First-principles data

- epsilon-Ag3Sn (Pmmn), (100) surface, 7.3 Å film: DFT (PBE) surface energy 0.6 J/m²
- Al₂PAs (P3m1, trigonal): AM05 theoretical band gap 1.7 eV
- 1T-HfS2 (P-3m1), sheet, 2 layers: PBE+D3(BJ) ionization potential 6.3 eV
- silver (Ag) (R3̄m, rhombohedral), Au on a lattice site (site 1 of 2), x_Au = 16.7%: SCAN density of states within about 0.4 eV of the Fermi level 0.261 states/eV per atom
- LiAg₂ (001) (P2/m, monoclinic), 6.9-Å-thick slab: DFT (PBEsol) surface energy 0.9 J/m²
- GeSi2N4 (P21/m): SCAN (remark: doubtful: it includes the strain energy of another functional's geometry) formation energy -0.9 eV per atom
- chromium monoboride (CrB) (Cmcm, orthorhombic), (001) surface plane, 4.3-Å-thick slab: DFT (PBEsol) surface energy 4.3 J/m²
- Y₃ScIn₄Al₄N₁₂ (P3m1, trigonal), neutral Y on the In site (site 1 of 2), 24-atom simulation cell: HSE03 theoretical widest gap near the Fermi level 2.307 eV, theoretical gap between filled and empty levels 2.307 eV